BAs (F-43m) with a substitutional zinc concentration of 2.3×10²¹ cm⁻³ (6.25% of the boron sublattice), neutral dopants arranged periodically, fixed undoped r2SCAN cell, without spin-orbit interaction
functional: LAK on r²SCAN geometries
remark: not checked against measurements
dopant scattering potential for holes (rms matrix element times cell volume, between states 0.93 Å⁻¹ apart and 0.52 eV from the band edge): 140 eV Å³